Formula; Space group; System; expt.; Functional; Remark; Result
WCaF6; No. 225; -; -; PET-OMat-S (machine-learned potential); -; "shear modulus (Hill average) 21.20 GPa; Young's modulus (Hill average) 56.62 GPa; elastic constant C11 144.5 GPa; elastic constant C12 13.58 GPa; elastic constant C44 7.55 GPa; Poisson's ratio (Hill average) 0.335"
Al3Co2Cu; No. 139; [100], [001] shear strain component = +4.5%; -; DFT (PBEsol); -; calculated band gap 0.00 eV
Al2PSb; No. 156; -; -; DFT (r2SCAN); -; "shear modulus (Hill average) 38.79 GPa; Young's modulus (Hill average) 97.84 GPa; elastic constant C11 124.1 GPa; elastic constant C12 43.65 GPa; elastic constant C13 32.62 GPa"
LaAgAuGa2; P4/nmm; -; -; HSEsol; -; lowest optical phonon at the zone centre (negative if imaginary) 39.51 cm⁻¹
Ti4FeRh; P4/mmm; -1.5% uniaxial strain along [110]; -; WC; -; density of states within about 0.2 eV of the Fermi level 0.854 states/eV per atom
Sc2MgGeO6; No. 146; -; -; DFT (PBEsol); -; static permittivity 15.3
Cu2RuIr3; No. 99; -; -; PBEsol+DMFT; -; "largest lasting moment of a d shell in the paramagnet 0.098 μB; largest instantaneous moment of a d shell 1.579 μB; mass enhancement of the quasiparticles 1.041"
MnP-type PdGe; Pnma; -2.4% biaxial strain in the (001) plane; -; DFT (PBEsol); -; "density of states within about 0.2 eV of the Fermi level 0.272 states/eV per atom; energy relative to the unstrained cell 11.74 meV/atom; mean in-plane stress, positive in tension -4.902 GPa"
Pt3VSe6Te2; No. 156; +2% uniaxial deformation along [11-20]; -; SCAN+rVV10; -; net moment 0.14 μB per atom
Cs2K2CdAsP; R3m; -; -; hybrid DFT (HSE06); -; calculated band gap 1.23 eV
cubic perovskite TaKO3; -; +2% (110) biaxial strain; TaKO3 (Pm-3m): electron mass 0.5 m_e (density-of-states, degenerate n-type, Schottky barrier tunnelling); LMBJ; -; mean electron mass 0.57 electron masses
Co10WCr; No. 8; -; -; PET-OMat-S (machine-learned potential); -; energy of formation 0.05 eV per atom
AuPSe2; No. 6; -; -; r2SCAN+D3(BJ); -; volume 24.5 Å³ per atom
KLaSn2O6; P4/mmm; +1.2% uniaxial strain along [100]; -; HSE06@PBE; -; calculated smallest direct gap 3.671 eV
PdPt3Ge4; No. 6; at the lattice parameters of Pt3NiGe4; -; hybrid DFT (HSE06); -; density of states within about 0.2 eV of the Fermi level 0.220 states/eV per atom
ZnV3N2; No. 194; -; -; TASK; -; density of states within about 0.4 eV of the Fermi level 0.560 states/eV per atom
SnGeBi4Te8; No. 8; +1.5% uniaxial deformation along [010]; -; r2SCAN+D3(BJ); -; "longest distance from Bi to its first shell of neighbours 3.290 Å; mean transverse strain -0.540 %"
CoPtIr2Si5; P3m1; -; -; DFT-LDA; -; density of states within about 0.2 eV of the Fermi level 0.449 states/eV per atom
WCrFe; Imma; -; -; DFT (PBEsol); -; density of states within about 0.2 eV of the Fermi level 1.186 states/eV per atom
CoMo4Nb5; No. 123; -; -; BEEF-vdW; -; density of states within about 0.2 eV of the Fermi level 0.797 states/eV per atom
VTl2SCl5; No. 107; at the lattice parameters of Tl2TaSCl5; -; hybrid DFT (HSE06); -; mean electron mass 2.57 electron masses
SnHfO4; No. 115; at 6 GPa; -; DFT (PBEsol); -; hole mass (harmonic mean over directions) 1.513 m_e
SrCd2YTe4; Imma; Imma order with 62% unlike pairs; -; MACE-MPA-0 (machine-learned potential); -; energy of formation -0.93 eV per atom
SrCaPt2O6; C2/m; -; -; optB88-vdW; doubtful: it includes the strain energy of another functional's geometry; energy of formation -1.92 eV per atom
InTlF6; P3; -; -; DFT (PBEsol); -; energy of formation -2.14 eV per atom
β-FeSi2; -; -1.5% (100) biaxial strain; unstrained FeSi2 (β, Cmce): band gap 0.85 eV (direct); hybrid DFT (HSE06); -; calculated band gap 1.70 eV
GaCr2C MAX phase; -; -3% (0001) biaxial strain; -; revTPSS; -; volume 10.4 Å³ per atom
Ru5Rh3; Im-3m; on the lattice of Ru5Co3; -; AM05; -; "density of states within about 0.2 eV of the Fermi level 1.779 states/eV per atom; largest spin moment on one atom 0.000 μB"
FeIr2Rh; I-4m2; -; -; DFT (PBEsol); -; net moment 0.68 μB per atom
LiTi; No. 129; -; -; PET-MAD-S 1.6 (machine-learned potential); -; energy of formation 0.15 eV per atom
BiInCl6; R-3; -; -; vdW-DF-cx; -; mean electron mass 1.15 electron masses
ZrSi3S8; No. 10; -; -; DFT-LDA; doubtful: it includes the strain energy of another functional's geometry; energy relative to the P-3m1 order -29.23 meV/atom